Calculated properties

## Si(111)/SiO2 interface structure, the stack's interface 1
HISS results
remark: one small model of the interface; the same calculation in HSE06 missed its lab check
valence band discontinuity, Ev(Si) − Ev(amorphous SiO2): 4.00 eV
CB offset for electrons in silicon at the barrier of amorphous SiO2, EC(a-SiO2) − EC(Si): 3.14 eV

## stack of nitrided SiO2 on 4H-SiC(11-20), the stack's interface 1
TASK results
remark: one small model of the interface; the same calculation in HSE06 missed its lab check
valence band offset (VBM of 4H-SiC less that of amorphous SiO2): 2.37 eV
conduction band offset (CBM of amorphous SiO2 less that of 4H-SiC): 3.17 eV